polar orthorhombic (Pca21) HfO2 with Li on 6.25% of the cation sites and compensating vacancies on 4.69% of the O sites, stress-free, one quasi-random Hf30Li2O61 cell, single domain, axis 1 the long one and 3 along the polarization as counted from fluorite / LDA (remark: not checked against measurements) / d33,f of a substrate-clamped film along the c axis -0.86 pm/V
polar Pca2₁ HfO2 containing Y on 12.5% of cation sites together with compensating O-site vacancies on 3.12% of O sites, (001)-oriented film, ε = -2% (biaxial), one Hf28Y4O62 special quasirandom structure, monodomain, x1 along the long cell axis, x3 along P referenced to fluorite / r²SCAN+rVV10 (remark: not checked against measurements) / d33,f along the film normal -0.79 pm/V